DFT results

1. Rh3CoNi3Al7 [P1, no. 1]: hybrid DFT (HSE06) density of electronic states g(E) within roughly 0.4 eV on either side of the Fermi level 0.349 states/eV per atom
2. VMo6 [C2/m, no. 12]: DFT (PBEsol) density of electronic states g(E) within roughly 0.4 eV on either side of the Fermi level 0.587 states/eV per atom